r²SCAN+rVV10 gives BaCd$_2$N$_2$ (P-3m1, no. 164) a volume per atom of 17.6 A^3/atom.
MACE-MPA-0 (machine-learned potential) gives ordered Sn$_{0.4}$Si$_{0.1}$Ge$_{0.5}$ (Imm2, no. 44) a volume per atom of 27.4 A^3/atom.
PET-MAD-S 1.6 (machine-learned potential) gives CN$_3$NbZr$_3$ (Amm2, no. 38) a lowest zone-center optical phonon frequency (negative if imaginary) of 122.7 cm-1.
LDA gives MnAl2 (P4/mmm) a total magnetic moment per atom of 0.38 μB per atom.
HSEsol predicts that HfZrRu2Sb2 (P-4m2) has a volume per atom of 20.1 A^3/atom.
HISS predicts that CoCu$_2$Ni$_3$Sn$_2$ (Fmmm, no. 69) (under 3 GPa pressure) has an electronic density of states near the Fermi level (within about 0.2 eV) of 0.212 states/eV per atom.
r²SCAN gives Pb$_3$SeTe$_2$ (P-3m1, no. 164) a volume per atom of 33.0 A^3/atom.
HSE06 gives ordered MgS$_{0.5}$Te$_{0.5}$ (P3m1, no. 156) a computed band gap of 2.37 eV.